Simulation summary

one tungsten atom on an unsupported, defect-free monolayer of 1H-TaS$_2$ by RPBE on rev-vdW-DF2 geometries (remark: not checked against measurements) => out-of-plane migration barrier through the layer from the landing site 1.79 eV, cross-layer diffusion barrier from the global-minimum site 2.43 eV